At the DFT (r2SCAN) level, SrPt(SO4)2 [C2/m] shows a gap slope with pressure of -9.5 meV/GPa, a calculated gap slope with log volume of 0.28 eV, a calculated least direct gap slope with log volume of 0.26 eV and a hydrostatic bulk modulus of 29.4 GPa.
At the DFT (r2SCAN) level, AgHfO(AsO4) [C2/c] shows a gap slope with pressure of -30.9 meV/GPa, a calculated gap slope with log volume of 2.25 eV, a calculated least direct gap slope with log volume of 2.25 eV and a hydrostatic bulk modulus of 72.9 GPa.
At the DFT (r2SCAN) level, KLiMgS2 [I-4m2] shows a gap slope with pressure of 137 meV/GPa, a calculated gap slope with log volume of -3.82 eV and a hydrostatic bulk modulus of 27.8 GPa.
According to DFT (r2SCAN), NaNbO2F2 [P21/c] has a gap slope with pressure of 62.4 meV/GPa, a calculated gap slope with log volume of -2.83 eV, a calculated least direct gap slope with log volume of -3.44 eV and a hydrostatic bulk modulus of 45.4 GPa.
According to DFT (r2SCAN), 1:2 ordered perovskite barium magnesium niobium oxide has a gap slope with pressure of 8.7 meV/GPa, a calculated gap slope with log volume of -1.24 eV, a calculated least direct gap slope with log volume of -1.96 eV and a hydrostatic bulk modulus of 142 GPa.
According to DFT (r2SCAN), Ba3InB9O18 [P6_3/m] has a gap slope with pressure of 70.1 meV/GPa, a calculated gap slope with log volume of -3.79 eV, a calculated least direct gap slope with log volume of -3.63 eV and a hydrostatic bulk modulus of 54.1 GPa.
At the DFT (r2SCAN) level, lithium zinc phosphide (LiZnP) [F-43m] shows a gap slope with pressure of -24.1 meV/GPa, a calculated gap slope with log volume of 1.69 eV, a calculated least direct gap slope with log volume of -5.93 eV and a hydrostatic bulk modulus of 70.0 GPa.
At the DFT (r2SCAN) level, LaCuO3 [Pbcm] shows a gap slope with pressure of 7.1 meV/GPa, a calculated gap slope with log volume of -0.87 eV, a calculated least direct gap slope with log volume of -0.89 eV and a hydrostatic bulk modulus of 124 GPa.
According to r²SCAN+U, Mn2ZrO6 [C2/m] has a gap slope with pressure of 15.8 meV/GPa, a calculated gap slope with log volume of -3.09 eV, a calculated least direct gap slope with log volume of -4.58 eV, a log moment slope with log volume of 0.44 and a hydrostatic bulk modulus of 195 GPa.
At the r²SCAN+rVV10 level, C9H6CoN8O2 [C2] shows a gap slope with pressure of -53.1 meV/GPa, a calculated gap slope with log volume of 1.20 eV, a calculated least direct gap slope with log volume of 1.17 eV, a log moment slope with log volume of -0.01 and a hydrostatic bulk modulus of 22.6 GPa.
According to DFT (r2SCAN), GeIrSe [P2_1/c] has a gap slope with pressure of 5.8 meV/GPa, a calculated gap slope with log volume of -0.84 eV, a calculated least direct gap slope with log volume of -2.48 eV and a hydrostatic bulk modulus of 144 GPa.
At the r²SCAN+U level, Ba7Mn(BO3)6 [R-3] shows a gap slope with pressure of 52.7 meV/GPa, a calculated gap slope with log volume of -3.67 eV, a calculated least direct gap slope with log volume of -3.70 eV, a log moment slope with log volume of 0.56 and a hydrostatic bulk modulus of 69.6 GPa.
According to r²SCAN+rVV10, Ag(PF6)2 [P-1] has a gap slope with pressure of -36.0 meV/GPa, a calculated gap slope with log volume of 0.82 eV, a calculated least direct gap slope with log volume of 0.95 eV, a log moment slope with log volume of 0.03 and a hydrostatic bulk modulus of 22.6 GPa.
At the r²SCAN+U level, BiCrGeO6 [P4_2nm] shows a gap slope with pressure of 20.6 meV/GPa, a calculated gap slope with log volume of -4.14 eV, a calculated least direct gap slope with log volume of -4.15 eV, a log moment slope with log volume of 0.20 and a hydrostatic bulk modulus of 201 GPa.
At the DFT (r2SCAN) level, LaTiNbO6 [C2] shows a gap slope with pressure of 1.9 meV/GPa, a calculated gap slope with log volume of -0.23 eV, a calculated least direct gap slope with log volume of -0.62 eV and a hydrostatic bulk modulus of 118 GPa.
According to DFT (r2SCAN), Ag2GeF7 [C2/c] has a gap slope with pressure of -162 meV/GPa, a calculated gap slope with log volume of 1.10 eV, a calculated least direct gap slope with log volume of 0.78 eV, a log moment slope with log volume of -0.04 and a hydrostatic bulk modulus of 6.8 GPa.